DFT results

Q: What does r2SCAN meta-GGA give for As_O in bromellite (beryllium monoxide) (remark: the spin is unsure)?
A: The μ_As in the PAW sphere at defect charge state q = +3 is 0.82 Bohr magnetons, the μ_As in the PAW sphere at defect charge state q = +2 is 1.20 Bohr magnetons, the μ_As in the PAW sphere at defect charge state q = +1 is 0.78 Bohr magnetons and the μ_As in the PAW sphere at defect charge state q = 0 is 0.38 Bohr magnetons.